When TaCoAl (Imma) is calculated with r²SCAN, the crystallographic density Dx is 10.63 g/cc, the E_hull (compound itself excluded from the hull) is 88 meV atom⁻¹, the E_coh per atom is 5.79 eV atom⁻¹ and the electronic density of states at the Fermi level N(EF) is 0.58 per eV per atom.
We ran r²SCAN on Nd7Pt3 (No. 186) and found that its crystallographic density Dx is 9.14 g/cc, its E_hull (compound itself excluded from the hull) is -4 meV atom⁻¹ and its electronic density of states at the Fermi level N(EF) is 1.09 per eV per atom.
When Li9B10C10 (No. 166) is calculated with r²SCAN+D4, the crystallographic density Dx is 2.19 g/cc, the E_hull (compound itself excluded from the hull) is 50 meV atom⁻¹ and the electronic density of states at the Fermi level N(EF) is 0.04 per eV per atom.
We ran r²SCAN+rVV10 on FeSbSe (No. 14) and found that its crystallographic density Dx is 7.99 g/cc, its E_hull (compound itself excluded from the hull) is 81 meV atom⁻¹ and its E_coh per atom is 3.65 eV atom⁻¹. When FeSbSe (P21/c) is measured, the density is 7.65 g/cm³ (arsenopyrite type, 298 K, X-ray density).
We ran r²SCAN on Ca4CdO5 (I4/m) and found that its crystallographic density Dx is 4.31 g/cc, its E_hull (compound itself excluded from the hull) is 0 meV atom⁻¹ and its E_coh per atom is 5.20 eV atom⁻¹.
When V3Tc2 (No. 139) is calculated with r²SCAN, the crystallographic density Dx is 8.58 g/cc, the E_hull (compound itself excluded from the hull) is -4 meV atom⁻¹, the E_coh per atom is 5.73 eV atom⁻¹ and the electronic density of states at the Fermi level N(EF) is 0.40 per eV per atom.
We ran r²SCAN on LiSiB (Pnma) and found that its crystallographic density Dx is 2.39 g/cc, its E_hull (compound itself excluded from the hull) is 122 meV atom⁻¹ and its E_coh per atom is 4.24 eV atom⁻¹.
We ran r²SCAN on ScMn2B4 (No. 71) and found that its crystallographic density Dx is 5.11 g/cc, its E_hull (compound itself excluded from the hull) is 62 meV atom⁻¹, its E_coh per atom is 5.61 eV atom⁻¹ and its electronic density of states at the Fermi level N(EF) is 0.28 per eV per atom.
We ran r²SCAN on Mn4Fe3CuAs4 (No. 129) and found that its crystallographic density Dx is 7.07 g/cc, its E_hull (compound itself excluded from the hull) is 15 meV atom⁻¹, its E_coh per atom is 3.81 eV atom⁻¹ and its electronic density of states at the Fermi level N(EF) is 0.20 per eV per atom.
We ran r²SCAN+U on Rh2Mo3O12 (Cmmm) and found that its crystallographic density Dx is 5.91 g/cc, its E_hull (compound itself excluded from the hull) is 125 meV atom⁻¹ and its electronic density of states at the Fermi level N(EF) is 0.23 per eV per atom.
We ran r²SCAN on Li3LaAs2 (No. 166) and found that its crystallographic density Dx is 4.32 g/cc, its E_hull (compound itself excluded from the hull) is 166 meV atom⁻¹ and its E_coh per atom is 3.41 eV atom⁻¹.
We ran r²SCAN+rVV10 on W2Re3O2N8H5 (Cm) and found that its crystallographic density Dx is 9.80 g/cc and its E_hull (compound itself excluded from the hull) is 8 meV atom⁻¹.
When Ba2In2O5 (barium indate) (No. 55) is calculated with r²SCAN, the crystallographic density Dx is 6.59 g/cc, the E_hull (compound itself excluded from the hull) is 17 meV atom⁻¹ and the E_coh per atom is 4.87 eV atom⁻¹.
When Sc5Ge2N4 (No. 99) (without spin polarization) is calculated with r²SCAN, the crystallographic density Dx is 4.58 g/cc, the E_coh per atom is 5.78 eV atom⁻¹ and the electronic density of states at the Fermi level N(EF) is 0.309 per eV per atom.
We ran optB86b-vdW on Na2MgSbBr (No. 129) and found that its crystallographic density Dx is 3.27 g/cc and its E_hull (compound itself excluded from the hull) is 25 meV atom⁻¹.
When Y3BiO6 (No. 2) is calculated with r²SCAN, the crystallographic density Dx is 6.04 g/cc, the E_hull (compound itself excluded from the hull) is 83 meV atom⁻¹ and the E_coh per atom is 6.32 eV atom⁻¹.